Crystal & Symmetry & Functional & Remark & Result \\
\hline
ZnIn2S4 & R3m, #160 & r2SCAN+rVV10 and r2SCAN & signs depend on the cell's orientation & piezoelectric constant e15 0.05 C m⁻²; piezoelectric constant e22 -0.05 C m⁻²; piezoelectric constant e31 0.33 C m⁻²; piezoelectric constant e33 1.08 C m⁻² \\
CaMg2BiP & P3m1, #156 & r2SCAN+rVV10 and r2SCAN & signs depend on the cell's orientation & piezoelectric constant e15 -0.10 C m⁻²; piezoelectric constant e22 0.09 C m⁻²; piezoelectric constant e31 -0.05 C m⁻²; piezoelectric constant e33 -0.01 C m⁻² \\
MnCr2TiO6 & R3 & r2SCAN+U and HSE06 & signs depend on the cell's orientation & piezoelectric constant e11 -0.30 C m⁻²; piezoelectric constant e14 0.17 C m⁻²; piezoelectric constant e15 -0.70 C m⁻²; piezoelectric constant e22 -0.34 C m⁻²; piezoelectric constant e31 -0.39 C m⁻²; piezoelectric constant e33 0.23 C m⁻² \\
K3La(AsO4)2 & P2_1, #4 & r²SCAN & signs depend on the cell's orientation & piezoelectric constant e34 0.06 C m⁻²; piezoelectric constant e36 0.00 C m⁻² \\
Ag2MnSiS4 & I-42m, #121 & r2SCAN and HSE06 & signs depend on the cell's orientation & piezoelectric constant e14 -0.24 C m⁻²; piezoelectric constant e36 -0.29 C m⁻² \\
LiNbO3-type FeScO3 & - & r2SCAN+U and HSE06 & signs depend on the cell's orientation & piezoelectric constant e15 -0.45 C m⁻²; piezoelectric constant e22 -0.10 C m⁻²; piezoelectric constant e31 -0.57 C m⁻²; piezoelectric constant e33 -1.35 C m⁻² \\
Mg3Ga2Se6 & R3 & r2SCAN+rVV10 and r2SCAN & signs depend on the cell's orientation & piezoelectric constant e11 -0.08 C m⁻²; piezoelectric constant e14 0.01 C m⁻²; piezoelectric constant e15 -0.15 C m⁻²; piezoelectric constant e22 0.00 C m⁻²; piezoelectric constant e31 -0.17 C m⁻²; piezoelectric constant e33 0.11 C m⁻² \\
Cu2ZnSnS4 & I-4, #82 & r²SCAN & signs depend on the cell's orientation & piezoelectric constant e14 -0.17 C m⁻²; piezoelectric constant e15 -0.04 C m⁻²; piezoelectric constant e31 -0.03 C m⁻²; piezoelectric constant e36 -0.21 C m⁻² \\
Na2Ga2GeS6 & Fdd2, #43 & r²SCAN & signs depend on the cell's orientation & piezoelectric constant e15 0.16 C m⁻²; piezoelectric constant e24 -0.65 C m⁻²; piezoelectric constant e31 0.04 C m⁻²; piezoelectric constant e32 -0.15 C m⁻²; piezoelectric constant e33 0.10 C m⁻² \\
AgCuCr2O4 & P-6m2, #187 & r2SCAN+U and HSE06 & signs depend on the cell's orientation & piezoelectric constant e22 0.00 C m⁻² \\
AgCu3In4Te8 & P1, #1 & r2SCAN+rVV10 and r2SCAN & signs depend on the cell's orientation & piezoelectric constant e11 0.00 C m⁻²; piezoelectric constant e12 0.02 C m⁻²; piezoelectric constant e13 -0.02 C m⁻²; piezoelectric constant e14 -0.02 C m⁻²; piezoelectric constant e15 0.00 C m⁻²; piezoelectric constant e16 0.00 C m⁻² \\
K6MnS4 & P6_3mc, #186 & r2SCAN+rVV10 and HSE06 & signs depend on the cell's orientation & piezoelectric constant e15 0.05 C m⁻²; piezoelectric constant e31 0.13 C m⁻²; piezoelectric constant e33 -0.37 C m⁻² \\
stannite Cu2ZnSiTe4 & - & r2SCAN+rVV10 and r2SCAN & signs depend on the cell's orientation & piezoelectric constant e14 0.06 C m⁻²; piezoelectric constant e36 0.10 C m⁻² \\
Sr2MnAs2 & Cmc2_1, #36 & r2SCAN+rVV10 and HSE06 & signs depend on the cell's orientation & piezoelectric constant e15 -0.07 C m⁻²; piezoelectric constant e24 -0.38 C m⁻²; piezoelectric constant e31 0.06 C m⁻²; piezoelectric constant e32 -0.44 C m⁻²; piezoelectric constant e33 0.54 C m⁻² \\
MgMnGa2O6 & R3 & r2SCAN+U and HSE06 & signs depend on the cell's orientation & piezoelectric constant e11 -0.46 C m⁻²; piezoelectric constant e14 0.11 C m⁻²; piezoelectric constant e15 -0.22 C m⁻²; piezoelectric constant e22 -0.08 C m⁻²; piezoelectric constant e31 -0.32 C m⁻²; piezoelectric constant e33 -0.03 C m⁻² \\
Na4Al3Si3O12I & P-43n, #218 & r²SCAN & signs depend on the cell's orientation & piezoelectric constant e14 0.29 C m⁻² \\
YMgCuP2 & P3m1, #156 & r²SCAN & signs depend on the cell's orientation & piezoelectric constant e15 -0.42 C m⁻²; piezoelectric constant e22 0.38 C m⁻²; piezoelectric constant e31 -0.18 C m⁻²; piezoelectric constant e33 2.64 C m⁻² \\
Cd5(BO3)3Cl & Cm, #8 & r²SCAN & signs depend on the cell's orientation & piezoelectric constant e31 0.64 C m⁻²; piezoelectric constant e32 1.25 C m⁻²; piezoelectric constant e33 -0.28 C m⁻²; piezoelectric constant e35 -0.23 C m⁻² \\
AgCd2AlTe4 & I-42m, #121 & r2SCAN+rVV10 and r2SCAN & signs depend on the cell's orientation & piezoelectric constant e14 -0.15 C m⁻²; piezoelectric constant e36 -0.06 C m⁻² \\
Ba(OH)2·H2O & Pmc21 & r2SCAN+rVV10 and r2SCAN & signs depend on the cell's orientation & piezoelectric constant e15 -0.13 C m⁻²; piezoelectric constant e24 -0.19 C m⁻²; piezoelectric constant e31 -0.01 C m⁻²; piezoelectric constant e32 -0.04 C m⁻²; piezoelectric constant e33 0.25 C m⁻² \\
MgCdTeSe & Cc, #9 & r2SCAN+rVV10 and r2SCAN & signs depend on the cell's orientation & piezoelectric constant e11 0.01 C m⁻²; piezoelectric constant e12 -0.05 C m⁻²; piezoelectric constant e13 -0.03 C m⁻²; piezoelectric constant e15 0.18 C m⁻²; piezoelectric constant e24 -0.19 C m⁻²; piezoelectric constant e26 0.01 C m⁻² \\
Pd2OF3 & Pm, #6 & PBEsol+U & signs depend on the cell's orientation & piezoelectric constant e11 0.09 C m⁻²; piezoelectric constant e12 0.15 C m⁻²; piezoelectric constant e13 0.21 C m⁻²; piezoelectric constant e15 -0.02 C m⁻²; piezoelectric constant e24 0.02 C m⁻²; piezoelectric constant e26 -0.07 C m⁻² \\
ordered CdTe0.5S0.5 & P-4m2, #115 & r2SCAN+rVV10 and r2SCAN & signs depend on the cell's orientation & piezoelectric constant e15 0.17 C m⁻²; piezoelectric constant e31 0.19 C m⁻² \\
K3BiO3 & I-43m, #217 & r²SCAN & signs depend on the cell's orientation & piezoelectric constant e14 -0.01 C m⁻² \\